DFT results

[HSE06 (partly with r2SCAN force constants) + T-matrix] alpha-alumina, bromine on the oxygen site, q = +1 (remark: not checked against measurements; the defect's scattering is probably a little low; a weak resonance can come from the cell's size): resonance frequency for phonon scattering = 4.0 THz